DFT results

a Σ17(410) grain boundary in Cu, second form, with its roomy atom taken out by PET-MAD (a learned potential) => grain boundary segregation energy per defect -1.61 eV, grain boundary energy per unit area 0.958 J m-2, excess free volume 0.256 Å